Calculated properties

With DFT-r2SCAN, we obtain for Ta at the Σ3 (112)[1-10] symmetric tilt grain boundary in fcc Cu (one solute atom per 0.63 nm²) (remark: not checked against measurements) an E(solute at its most stable site on either fracture surface) − E(solute on a substitutional site in bulk Cu) of -0.14 eV.
With DFT-r2SCAN, we obtain for Ag at the coincidence interface of Cu(111) with Al-terminated wurtzite AlN(0001) (one solute atom per 0.72 nm², matched at 13:9 surface cells, rotated by 13.9°, AlN strained by -2.2% and -2.2%) (remark: not checked against measurements; an idealized interface, with no sites tried inside the AlN; the conductor would break within itself first) a solute segregation energy to the free Cu fracture surface relative to a substitutional site in bulk Cu (negative if bound) of -0.58 eV.